hydroxylated m-HfO2(-111) termination (per nm²: 2.3 terminal OH, 2.3 μ-OH, 2.3 H2O), O atom (bonded to H and C, and to Hf of the surface; donating an H bond to O) of intact adsorbed iPrOH, coverage 0.76 per nm² | PBEsol ΔSCF on r2SCAN+rVV10 geometries (remark: its lab check passed, but had no case like this) | O 1s core-level binding energy (CLBE, from the surface's pre-adsorption vacuum level, aligned to one measured peak) 538.02 eV | XPS chemical shift of O 1s from the substrate component 3.13 eV
hydroxylated monoclinic ZrO2(-111) surface (4.5 bridging OH/nm²), O atom (bonded to C and Si, and to Zr of the surface) of intact adsorbed SiMe3(OMe), coverage 0.75 per nm² | r2SCAN ΔSCF on r2SCAN+rVV10 geometries (remark: its lab check passed, but had no case like this; a bond of the surface opens) | O 1s core-level binding energy (CLBE, from the surface's pre-adsorption vacuum level, aligned to one measured peak) 537.52 eV | XPS chemical shift of O 1s from the substrate component 2.86 eV | initial-state term of ΔEB(O 1s) relative to the substrate line 1.64 eV | O 1s core-level shift from the substrate line (final-state part only) 1.22 eV
α-cristobalite SiO2(101) with OSiMe3 and OH coverages of 2.4 and 2.4 nm⁻², O atom (in a molecule with no bond to the surface; bonded to C and Si; one of 3 alike) of intact adsorbed SiPh(OMe)3, coverage 0.61 per nm² | PBEsol ΔSCF on r2SCAN+rVV10 geometries (remark: its lab check passed, but had no case like this; one of several forms of this termination) | O 1s core-level binding energy (CLBE, from the surface's pre-adsorption vacuum level, aligned to one measured peak) 537.49 eV | XPS chemical shift of O 1s from the substrate component 0.27 eV
amorphous Al2O3 with 7.2 OH groups/nm², surface O atom (bonded to Al, and to W of the adsorbate; 0.5 Å below the adsorbate-free surface's top heavy atom) beside the adsorbed product of the step O-H* + WF6 → O-WF5* + HF, coverage 0.90 per nm² | r2SCAN ΔSCF on r2SCAN+rVV10 geometries (remark: its lab check passed, but had no case like this; one small patch, and a learned potential made the glass; the surface is metastable, as it has a lower form; the product may have lower forms) | O 1s core-level binding energy (CLBE, from the surface's pre-adsorption vacuum level, aligned to one measured peak) 537.07 eV | XPS chemical shift of O 1s from the substrate component 1.04 eV | initial-state term of ΔEB(O 1s) relative to the substrate line 1.44 eV | O 1s core-level shift from the substrate line (final-state part only) -0.40 eV
hydroxylated wurtzite ZnO(0001) surface with 5.6 OH per nm² in bridge sites, surface O atom (bonded to H and Zn, and to Zn of the adsorbate; 0.6 Å above the adsorbate-free surface's top heavy atom) beside the adsorbed product of the step O-ZnEt* + N2O → O-Zn(OEt)* + N2 (earlier: ZnEt2 binds at O-H and loses Et as C2H6), coverage 0.92 per nm² | HSE06 ΔSCF on r2SCAN+rVV10 geometries (remark: its lab check passed, but had no case like this; the slab has an unscreened polarization field; the slab's own field lowers the top's lines by roughly 0.2 eV against the substrate's; the product may have lower forms) | O 1s core-level binding energy (CLBE, from the surface's pre-adsorption vacuum level, aligned to one measured peak) 534.81 eV | XPS chemical shift of O 1s from the substrate component 1.69 eV